Computed values

Calculations on NiPd3Ge4 in P2_1/m with r²SCAN yield a theoretical density of 8.97 g/cm^3, an E_hull (compound itself excluded from the hull) of 17 meV atom⁻¹, an atomisation energy per atom of 4.42 eV/atom and an electronic DOS g(EF) of 0.28 per eV per atom.

With r²SCAN, we obtain for Ni2CoSi in P4/mmm a theoretical density of 8.13 g/cm^3, an E_hull (compound itself excluded from the hull) of 69 meV atom⁻¹, an atomisation energy per atom of 5.00 eV/atom and an electronic DOS g(EF) of 0.32 per eV per atom.

Calculations on Sr16UTa6TcO24N8 in P2 with r²SCAN yield a theoretical density of 6.61 g/cm^3, an E_hull (compound itself excluded from the hull) of 71 meV atom⁻¹ and an atomisation energy per atom of 6.16 eV/atom.

Calculations on NaZnGe in P4/nmm with r²SCAN yield a theoretical density of 4.42 g/cm^3, an E_hull (compound itself excluded from the hull) of 35 meV atom⁻¹, an atomisation energy per atom of 2.27 eV/atom and an electronic DOS g(EF) of 0.33 per eV per atom.

With r²SCAN, we obtain for Ba3Ir2O9 in R-3m a theoretical density of 7.98 g/cm^3, an E_hull (compound itself excluded from the hull) of 10 meV atom⁻¹ and an atomisation energy per atom of 5.18 eV/atom.

Calculations on PaB2C in I4_1/amd with r²SCAN yield a theoretical density of 9.65 g/cm^3, an E_hull (compound itself excluded from the hull) of 105 meV atom⁻¹, an atomisation energy per atom of 7.11 eV/atom and an electronic DOS g(EF) of 0.49 per eV per atom.

Calculations on ScGe in Pnma with r²SCAN yield a theoretical density of 5.13 g/cm^3, an E_hull (compound itself excluded from the hull) of 13 meV atom⁻¹, an atomisation energy per atom of 4.84 eV/atom and an electronic DOS g(EF) of 0.42 per eV per atom.

With r²SCAN, we obtain for VMnAu2 in P4mm a theoretical density of 12.77 g/cm^3, an atomisation energy per atom of 3.89 eV/atom and an electronic DOS g(EF) of 0.53 per eV per atom.

With r2SCAN+U, we obtain for Ca3CrO5 in P4/nmm a theoretical density of 3.22 g/cm^3.

With r²SCAN, we obtain for Y2HgS4 in Fd-3m a theoretical density of 4.70 g/cm^3 and an atomisation energy per atom of 4.70 eV/atom.

As measured, ZrSi (phase not stated) has a density of 5.65 g/cm³ (X-ray). Calculations on ZrSi in Cmcm with r²SCAN yield a theoretical density of 5.53 g/cm^3, an E_hull (compound itself excluded from the hull) of 48 meV atom⁻¹, an atomisation energy per atom of 6.11 eV/atom and an electronic DOS g(EF) of 0.28 per eV per atom.

With HSE, we obtain for NdOCl in P4/nmm a theoretical density of 5.82 g/cm^3 and an E_hull (compound itself excluded from the hull) of -166 meV atom⁻¹.

Calculations on LiNbTeO6 in R3 with r²SCAN yield a theoretical density of 5.26 g/cm^3, an E_hull (compound itself excluded from the hull) of 5 meV atom⁻¹ and an atomisation energy per atom of 5.03 eV/atom.

In the lab, NbBO4 (I41/amd) shows a density of 5.27 g/cm³ (zircon type, X-ray density). Calculations on NbBO4 in I41/amd with r²SCAN yield a theoretical density of 5.23 g/cm^3, an E_hull (compound itself excluded from the hull) of -53 meV atom⁻¹ and an atomisation energy per atom of 6.80 eV/atom.

Calculations on Sr2MgSe3 in Cmc21 with r2SCAN+rVV10 yield a theoretical density of 4.28 g/cm^3, an E_hull (compound itself excluded from the hull) of 96 meV atom⁻¹ and an atomisation energy per atom of 4.28 eV/atom.

With r²SCAN, we obtain for Ti4ON3 in Pm-3m a theoretical density of 5.44 g/cm^3, an E_hull (compound itself excluded from the hull) of 59 meV atom⁻¹, an atomisation energy per atom of 6.59 eV/atom and an electronic DOS g(EF) of 0.47 per eV per atom.

With r²SCAN, we obtain for ZrMnSi in P-62m a theoretical density of 5.91 g/cm^3, an E_hull (compound itself excluded from the hull) of 10 meV atom⁻¹, an atomisation energy per atom of 5.28 eV/atom and an electronic DOS g(EF) of 0.40 per eV per atom.

With r²SCAN, we obtain for ZnRuF7 in Imma a theoretical density of 3.67 g/cm^3, an E_hull (compound itself excluded from the hull) of -13 meV atom⁻¹ and an atomisation energy per atom of 3.68 eV/atom.

Calculations on Nb6Sb4HTe10 in Cm (spin polarization neglected) with r2SCAN+rVV10 yield a theoretical density of 7.93 g/cm^3, an atomisation energy per atom of 4.18 eV/atom and an electronic DOS g(EF) of 0.318 per eV per atom.

Measurements on AuI (P42/ncm) find a density of 8.25 g/cm³ (293 K, pycnometry). With rev-vdW-DF2, we obtain for AuI in Cmcm a theoretical density of 8.61 g/cm^3 and an E_hull (compound itself excluded from the hull) of 168 meV atom⁻¹.

With r²SCAN, we obtain for CaCo4B in P6/mmm a theoretical density of 6.30 g/cm^3, an E_hull (compound itself excluded from the hull) of 118 meV atom⁻¹, an atomisation energy per atom of 4.57 eV/atom and an electronic DOS g(EF) of 1.06 per eV per atom.

With r2SCAN+rVV10, we obtain for BiTa2S4 in R32 a theoretical density of 8.03 g/cm^3, an E_hull (compound itself excluded from the hull) of 38 meV atom⁻¹, an atomisation energy per atom of 5.54 eV/atom and an electronic DOS g(EF) of 0.50 per eV per atom.

With r²SCAN, we obtain for Cs10AgCu4Nb4SbTe20 in C2 a theoretical density of 4.78 g/cm^3, an E_hull (compound itself excluded from the hull) of 18 meV atom⁻¹ and an atomisation energy per atom of 3.26 eV/atom.

With r2SCAN+U, we obtain for BaAg23CdNi7F48 in P-1 a theoretical density of 6.09 g/cm^3.

With r²SCAN, we obtain for Cu29Se16 in P1 a theoretical density of 6.41 g/cm^3, an E_hull (compound itself excluded from the hull) of 28 meV atom⁻¹, an atomisation energy per atom of 3.55 eV/atom and an electronic DOS g(EF) of 0.34 per eV per atom.

With vdW-DF3-opt2, we obtain for WSeS in Pnnm a theoretical density of 8.51 g/cm^3 and an E_hull (compound itself excluded from the hull) of -1 meV atom⁻¹.

Calculations on Cs6Ag3Ta2SbTe12 in C2/c with r2SCAN+rVV10 yield a theoretical density of 5.41 g/cm^3, an E_hull (compound itself excluded from the hull) of 16 meV atom⁻¹ and an atomisation energy per atom of 3.38 eV/atom.

Calculations on ordered AlAs0.5P0.5 in I-42d with r2SCAN+rVV10 yield a theoretical density of 3.08 g/cm^3, an E_hull (compound itself excluded from the hull) of 3 meV atom⁻¹ and an atomisation energy per atom of 4.19 eV/atom.

Calculations on TaVC2 in R-3m with r²SCAN yield a theoretical density of 10.49 g/cm^3, an E_hull (compound itself excluded from the hull) of 62 meV atom⁻¹ and an electronic DOS g(EF) of 0.35 per eV per atom.

Calculations on Mo5As2P4 in R3m with r²SCAN yield a theoretical density of 7.29 g/cm^3, an atomisation energy per atom of 4.85 eV/atom and an electronic DOS g(EF) of 0.332 per eV per atom.

In the lab, ZrN (Fm-3m) shows a density of 7.32 g/cm³ (theoretical density) and a cohesive energy of 7.52 eV per atom (NaCl type). With r²SCAN, we obtain for rock-salt ZrN in Fm-3m a theoretical density of 7.25 g/cm^3, an E_hull (compound itself excluded from the hull) of 16 meV atom⁻¹, an atomisation energy per atom of 7.17 eV/atom and an electronic DOS g(EF) of 0.32 per eV per atom.

With r2SCAN+rVV10, we obtain for As2Se2S in P21/m a theoretical density of 4.66 g/cm^3 and an atomisation energy per atom of 3.03 eV/atom.